Calculated properties

Calculations on Ca2AlAsO6 in P21/c with HSEsol yield a net moment of 0.0 μB/atom. Calculations on Au2Co2Se5 in Pm with r2SCAN+rVV10 (remark: the magnetic order is undecided) yield a net moment of 0.2 μB/atom. With DFT (r2SCAN), we obtain for Sr3WP4 in P21/c a net moment of 0.0 μB/atom. Calculations on VTiN2 in Fd-3m with DFT (r2SCAN) yield a net moment of 0.0 μB/atom. With DFT (r2SCAN), we obtain for ZrNiP2 in P4/nmm a net moment of 0.0 μB/atom. Calculations on ScMnMgO4 in Cm with r2SCAN+U (remark: the magnetic order is undecided) yield a net moment of 0.2 μB/atom. Calculations on RuNbS4 in R-3m with r2SCAN+rVV10 (remark: the magnetic order is undecided) yield a net moment of 0.0 μB/atom. Calculations on Mg11V5O16 in R-3m with r2SCAN+U yield a net moment of 0.0 μB/atom. With r2SCAN+rVV10, we obtain for NdAlBi2 in P3 (remark: 4f moments left out) a net moment of 0.0 μB/atom. With DFT (r2SCAN), we obtain for TiNbC2 in R-3m a net moment of 0.0 μB/atom. Calculations on Sr5O3 in Cmcm with DFT (r2SCAN) yield a net moment of 0.0 μB/atom. With DFT (r2SCAN), we obtain for MoNa4Se5 in P-1 a net moment of 0.0 μB/atom. With DFT (r2SCAN), we obtain for Ti2Nb7MoTe16 in P-6m2 (remark: the magnetic order is undecided) a net moment of 0.1 μB/atom. With DFT (r2SCAN), we obtain for GaSc2B2 in Pmmm (remark: the magnetic order is undecided) a net moment of 0.0 μB/atom. With DFT (r2SCAN), we obtain for ordered TiGe0.5Si1.5 in C2221 a net moment of 0.0 μB/atom. With DFT (r2SCAN), we obtain for Al3Zn2Ni4Fe2Ti in P-3m1 (remark: the magnetic order is undecided) a net moment of 0.3 μB/atom.